With B3LYP-D4/C-PCM, we obtain for the second transition state in the aqueous oxidation of the Si-Si bond of SiF3-SiH3 (a cluster model of silicon) by peracetic acid with HF (3 further explicit waters, etchant at 1 mol/L, its parts already together, multistep oxidation; at this point: Si-O forms, Si-Si breaks and O-O breaks) a Si–Si(leaving group) distance of 2.420 Å and a magnitude of the imaginary frequency ν‡ of 431 cm⁻¹.
Calculations on the first transition state in the aqueous cleavage of the Si-Si bond of SiF3-SiF3 (a cluster model of silicon) by water (3 further explicit waters, in pure water, associative path; at this point: 2 Si-O bonds form) with B3LYP-D4/C-PCM yield a Si–Si(leaving group) distance of 2.296 Å and a magnitude of the imaginary frequency ν‡ of 113 cm⁻¹.
With B3LYP-D4/C-PCM, we obtain for the first intermediate in the aqueous cleavage of the Si-Si bond of SiF-Si at a corner of a ten-atom cage cut from silicon and capped with H, as on a (111) face (a cluster model of silicon) by HF2⁻ with NH4⁺ (3 further explicit waters, etchant at 1 mol/L, its parts already together, associative path; at this point: adduct) a Si–Si(leaving group) distance of 2.461 Å.
With B3LYP-D4/C-PCM, we obtain for the first transition state in the aqueous cleavage of the Si-Si bond of SiH2(SiH3)-SiH3 (a cluster model of silicon) by F⁻ (4 further explicit waters, etchant at 1 mol/L, associative path; at this point: Si-F forms) a Si–Si(leaving group) distance of 2.396 Å, a magnitude of the imaginary frequency ν‡ of 98 cm⁻¹, a bond-forming Si–F distance of 2.202 Å and an angle between the forming bond and the leaving-group bond of 179 deg.
With B3LYP-D4/C-PCM, we obtain for the intermediate in the aqueous oxidation of the Si-Si bond of SiH3-SiH3 (a cluster model of silicon) by H2O2 with HCl (3 further explicit waters, etchant at 1 mol/L, its parts already together, multistep oxidation; at this point: adduct) a Si–Si(leaving group) distance of 2.349 Å, a Si–O bond distance (new bond) of 2.147 Å and a ∠(new ligand–central atom–leaving group) of 86 deg.
With B3LYP-D4/C-PCM, we obtain for the first intermediate in the aqueous cleavage of the Si-Si bond of Si(OH)2-Si on an edge of a ten-atom cage cut from silicon and capped with H, as on a (100) face (a cluster model of silicon) by HF2⁻ with NH4⁺ (3 further explicit waters, etchant at 1 mol/L, its parts already together, associative path; at this point: adduct) a Si–Si(leaving group) distance of 2.368 Å, a Si–F bond distance (new bond) of 1.805 Å and a ∠(new ligand–central atom–leaving group) of 88 deg.
With B3LYP-D4/C-PCM, we obtain for the transition state in the aqueous cleavage of the Si-Si bond of SiH2-Si on an edge of a ten-atom cage cut from silicon and capped with H, as on a (100) face (a cluster model of silicon) by HF with H3O⁺ (3 further explicit waters, etchant at 1 mol/L, its parts already together, direct path with no adduct; at this point: Si-F forms, Si-Si breaks and 4 H transfers) a Si–Si(leaving group) distance of 3.402 Å, a magnitude of the imaginary frequency ν‡ of 747 cm⁻¹, a bond-forming Si–F distance of 1.677 Å and an angle between the forming bond and the leaving-group bond of 170 deg.
Calculations on the first transition state in the aqueous oxidation of the Si-Si bond of SiH(SiH3)(OH)-SiH3 (a cluster model of silicon) by H2O2 with HCl (3 further explicit waters, etchant at 1 mol/L, its parts already together, multistep oxidation; at this point: Si-O forms and 2 H transfers) with B3LYP-D4/C-PCM yield a Si–Si(leaving group) distance of 2.344 Å, a magnitude of the imaginary frequency ν‡ of 460 cm⁻¹, a bond-forming Si–O distance of 1.911 Å and an angle between the forming bond and the leaving-group bond of 95 deg.